According to r2SCAN, a substitutional In impurity at the Si site (InSi) in Rh4Si2Y (P42/mnm, #136) (sublattice concentration 1/8) has a DOS within ~0.4 eV of EF of 0.621 states/eV per atom.

At the r2SCAN level, the (100) surface of HfPdCuSi2 (I-4m2) (3.8 Å film) shows a DOS within ~0.2 eV of EF of 0.497 states/eV per atom.